DFT results

[HSE] La6Ge2Te3S (P-1), neutral La vacancy (next to 3 Ge and 3 Te), 36-atom cell, from the pure elements (remark: doubtful: it includes the strain energy of another functional's geometry): defect formation energy = 4.34 eV
[r²SCAN] trigonal In3PSb2 (P3m1, No. 156), neutral In vacancy (V(In)) (site 5 of 6), 36-atom cell, from the pure elements (remark: doubtful): defect formation energy = 2.93 eV
[r²SCAN] trigonal Y3NiIn3Si2 (P31m, No. 157), neutral interstitial Si (Si(i)), 27-atom cell, from the pure elements: defect formation energy = 2.56 eV
[r²SCAN] trigonal Ga6SbAs5 (P31m, No. 157), neutral As vacancy (V(As)) (site 1 of 2), 36-atom cell, from the pure elements (remark: doubtful): defect formation energy = 3.14 eV
[rev-vdW-DF2] TaW2Mo4 (I4mm), neutral W-on-Ta antisite, 35-atom cell, from the pure elements (remark: doubtful: it includes the strain energy of another functional's geometry): defect formation energy = 0.44 eV
[r²SCAN+SOC] hexagonal Ba3In3Ga2 (P6_3/mmc, No. 194), neutral interstitial N (N(i)), 32-atom cell, from the pure elements (remark: doubtful: it includes the strain energy of another functional's geometry): defect formation energy = -0.22 eV
[SevenNet-l3i5 (machine-learned potential)] rhombohedral ordered Ga0.75Al0.25N (R3m, No. 160), neutral Al antisite on the Ga site (Al(Ga)) (site 2 of 3), 32-atom cell, from the pure elements: defect formation energy = -1.89 eV
[BEEF-vdW] rhombohedral Sc4Pt2AgCu (R-3m, No. 166), neutral Pt vacancy (V(Pt)), 32-atom cell, from the pure elements (remark: doubtful: it includes the strain energy of another functional's geometry): defect formation energy = 3.35 eV
[GGA-PBEsol] monoclinic Hf3Zr3Ti2N8 (Cm, No. 8), neutral Zr antisite on the Ti site (Zr(Ti)) (site 2 of 2), 48-atom cell, from the pure elements: defect formation energy = -0.18 eV
[r²SCAN] hexagonal RbSnBi (P6_3mc, No. 186), neutral Rb vacancy (V(Rb)), 24-atom cell, from the pure elements: defect formation energy = 1.76 eV
[GAM] SrInBi2 (P4/mmm), neutral O interstitial, 32-atom cell, from the pure elements (remark: doubtful: it includes the strain energy of another functional's geometry): defect formation energy = -0.62 eV
[PET-OMAD-S (machine-learned potential)] rhombohedral La8Ir3Te4Se (R-3m, No. 166), neutral Ir antisite on the Te site (Ir(Te)) (site 2 of 2), 32-atom cell, from the pure elements: defect formation energy = 2.71 eV
[HSE] tetragonal Ca2AgZn3Sn4 (P-4m2, No. 115), neutral Sn vacancy (V(Sn)) (site 1 of 3), 30-atom cell, from the pure elements (remark: doubtful: it includes the strain energy of another functional's geometry): defect formation energy = 0.43 eV
[PET-OMat-S (machine-learned potential)] InScN2 (Pmc21), neutral In vacancy, 32-atom cell, from the pure elements: defect formation energy = 6.33 eV
[r²SCAN] tetragonal CaIr2Zn4 (I4/mmm, No. 139), neutral Ca vacancy (V(Ca)), 28-atom cell, from the pure elements: defect formation energy = 0.97 eV
[GGA-PBEsol] SnGe12Si3 (P3m1), neutral Si vacancy (site 3 of 3), 64-atom cell, from the pure elements (remark: doubtful): defect formation energy = 1.88 eV
[HSE] monoclinic Ti4TaNb3C8 (C2/m, No. 12), neutral Ta antisite on the Ti site (Ta(Ti)) (site 1 of 2), 48-atom cell, from the pure elements (remark: doubtful: it includes the strain energy of another functional's geometry): defect formation energy = 0.44 eV
[HSE] monoclinic Zr3GeSi (C2/m, No. 12), neutral Zr vacancy (V(Zr)) (next to 2 Ge and 4 Si), 30-atom cell, from the pure elements (remark: doubtful: it includes the strain energy of another functional's geometry): defect formation energy = 4.30 eV
[r²SCAN] ZrRh6Ge4 (P-6m2), neutral C interstitial, 33-atom cell, from the pure elements: defect formation energy = 1.85 eV
[SevenNet-l3i5 (machine-learned potential)] hexagonal CaHf3N4 (P6_3/mmc, No. 194), neutral Ca vacancy (V(Ca)), 48-atom cell, from the pure elements: defect formation energy = 1.24 eV
[HSE] tetragonal LiBaBi (P4/nmm, No. 129), neutral Ba vacancy (V(Ba)), 24-atom cell, from the pure elements (remark: doubtful): defect formation energy = 3.72 eV
[HSE] monoclinic Ba2LuBiO6 (C2/m, No. 12), neutral O vacancy (V(O)) (5-fold site), 30-atom cell, from the pure elements (remark: doubtful: it includes the strain energy of another functional's geometry): defect formation energy = 2.72 eV
[GGA-PBEsol] monoclinic Rb2Cd2SSe2 (C2/m, No. 12), neutral Cd vacancy (V(Cd)), 28-atom cell, from the pure elements (remark: doubtful): defect formation energy = 3.15 eV
[PET-OMat-S (machine-learned potential)] YNi2Ga (P63/mmc), neutral Ni vacancy, 32-atom cell, from the pure elements: defect formation energy = 1.00 eV